detailed balance with unit sticking on rev-vdW-DF2 gives Rh(acac)(cod) adsorbed on Rh(211) (acac: acetylacetonate, cod: 1,5-cyclooctadiene) (remark: this method missed its lab check on binding energies) a log10 of the desorption rate constant in s⁻¹ (200 °C) of -18.9, a log10 of the desorption rate constant in s⁻¹ (300 °C) of -12.2 and a log10 of the desorption rate constant in s⁻¹ (400 °C) of -7.6.

detailed balance with unit sticking on optB88-vdW//rev-vdW-DF2 predicts that SiF3N(CH3)2 on Si/Ti-terminated Ti5Si3(0001) (remark: the same calculation in rev-vdW-DF2 missed its lab check on binding energies; the program warned about an electronic state) has a log10 of the desorption rate constant in s⁻¹ (200 °C) of -3.1, a log10 of the desorption rate constant in s⁻¹ (300 °C) of 0.7 and a log10 of the desorption rate constant in s⁻¹ (400 °C) of 3.3.